DFT results

When a silver atom occupying a magnesium lattice site (Ag_Mg) in gamma-magnesium orthosilicate (1 in 16) is calculated with PBE+D4, the net spin magnetisation per cell is 1 μ_B and the highest spin moment of any atom is 0.336 μ_B.
When the (001) surface of Ta2HfSi6 (C222) (6.6 Å film) is calculated with DFT (PBEsol), the surface energy γ is 2.6 J m⁻².